First-principles data

Crystal, Symmetry, Method, Calculated band gap [eV]
Na2Sb2HTe2O12F, Imm2, r²SCAN, 1.85